DFT results

tetragonal NiCuYB2C [I-4m2] by GGA-PBEsol => elastic constant C33 300.6 GPa, elastic constant C44 60.09 GPa, Drude plasma energy (mean over directions) 4.774 eV, Drude plasma energy (in the basal plane) 4.995 eV, Drude plasma energy (along c) 4.299 eV, resistivity times mean free path, ρλ (mean over directions) 10.45 10⁻¹⁶ Ω m²
MnWV4 [F-43m] by PBEsol+DMFT => largest lasting moment of a d shell in the paramagnet 2.445 μB, largest instantaneous moment of a d shell 3.041 μB
rhombohedral AlInSc2N4 [R-3m], (0001) plane strained biaxially by +0.75% by GGA-PBEsol => calculated band gap 1.30 eV
tetragonal TaNaKRbSe4 [I-4] by N12 => formation energy -0.95 eV/atom
monoclinic Cr5Ti [C2/m] by MACE-MPA-0 (machine-learned potential) (remark: without LO-TO splitting) => highest zone-center phonon 290 cm-1
InGaTe3 [Cmc21] by PET-MAD-S 1.6+D3(BJ) (machine-learned potential) => lowest optical phonon at the zone centre (negative if imaginary) 26.81 cm⁻¹
tetragonal Bi2OS2 [P4/nmm] by rVV10 => lowest optical phonon at the zone centre (negative if imaginary) 24.03 cm⁻¹
Mg2Zn2CdO5 [Cm] by DFT-LDA => electron effective mass 0.20 m_e
tetragonal CuY2La [P4mm] by r²SCAN+SOC => volume 28.7 Å³/atom
β-cristobalite SiO2 [I-42d], +2% uniaxial strain along [110] by r2SCAN meta-GGA => energy relative to the unstrained cell 0.573 meV/atom, uniaxial stress, positive in tension 1.021 GPa
KAgZn3SO3 [Cm] by r2SCAN meta-GGA => highest zone-centre vibration of the computed cell 628.6 cm⁻¹
Sc2In3Ga3N8 [P3m1] by mBJ => calculated band gap 1.59 eV
hexagonal NiPtCo4 [P6/mmm], at 3 GPa by PBEsol+DMFT => largest lasting moment of a d shell in the paramagnet 1.128 μB, largest instantaneous moment of a d shell 1.727 μB, mass enhancement of the quasiparticles 2.794
NbTi3Si2Ge2 [Pmmm] by MACE-MPA-0 (machine-learned potential) => lowest optical phonon at the zone centre (negative if imaginary) 35.55 cm⁻¹
rhombohedral Sn2CdPb2S5 [R-3m] by GGA-PBEsol (remark: doubtful: the gap is so narrow that the bands may be crossed or inverted) => calculated band gap 0.08 eV
orthorhombic Al2PtCu [Pmmm], cell parameters taken from IrPtAl2 by HSE06 hybrid DFT => density of states within about 0.2 eV of the Fermi level 0.265 states/eV per atom, mean Fermi velocity 8.767 10⁵ m/s
Cs2CdTe2 [Ibam] by TPSSh => calculated smallest direct gap 2.821 eV
tetragonal GaInMn2 [P4/mmm] by HSE06 hybrid DFT => lowest optical phonon at the zone centre (negative if imaginary) 75.51 cm⁻¹
YHfPdCu [F-43m] by HISS => density of states within about 0.2 eV of the Fermi level 0.465 states/eV per atom, mean Fermi velocity 5.054 10⁵ m/s
tetragonal Mo2W2GeSi7 [P4mm] by PET-MAD-S 1.6 (machine-learned potential) => shear modulus (Hill average) 175.3 GPa, Young's modulus (Hill average) 403.2 GPa, elastic constant C11 368.1 GPa, elastic constant C12 107.0 GPa, elastic constant C13 75.74 GPa, elastic constant C33 482.6 GPa
K2ScBO4 [I-4] by SevenNet-0 (machine-learned potential) (remark: without LO-TO splitting) => highest zone-center phonon 870 cm-1
monoclinic AlGaInN3 [Cm], (010) plane strained biaxially by -0.8% by TM => calculated band gap 1.38 eV
β-GaS [P63/mmc], +2.4% shear strain between [1-100] and [0001] by GW (G₀W₀@HSE06) => calculated band gap 2.95 eV [experiment: unstrained GaS (P63/mmc): band gap 2.5 eV]
trigonal Ga2Pd2Sc [P-3m1] by PET-OMAD-S (machine-learned potential) => volume 17.3 Å³/atom